DFT results

silicon (100)-(2×1) surface with one OH group and one hydrogen atom per dimer and the groups lined up on one side of the row, band of the bend of SiH bonded to three Si (4 modes per cell) at the reacting site after the step O-H* + MoO2Cl2 → O-MoO2Cl* + HCl, cell area 1.2 nm² / rev-vdW-DF2 (remark: the product may have lower forms) / ω_harm (intensity-weighted mean): 589 1/cm
OH-terminated α-cristobalite SiO₂(101) with 4.9 single Si-OH groups per nm², gain peak (mostly the rock of CH3 bonded to O) in the infrared difference spectrum (after less before, reacting groups only, field normal to the surface, 20 cm-1 line width) of the step O-H* + Si(nPr)(OMe)3 → O-Si(nPr)(OMe)2* + MeOH, cell area 1.6 nm² / r2SCAN+rVV10 (remark: such values missed their lab check in r2SCAN+rVV10; the product may have lower forms) / harmonic frequency ω: 1209 1/cm